crystal  space group  method  remark  NaMnCl3–LiMnCl3 mixing energy (R-3 endmembers as reference) [meV/atom]
ordered Na0.5Li0.5MnCl3  R3, rhombohedral  r2SCANh  doubtful: it includes the strain energy of another functional's geometry  4.108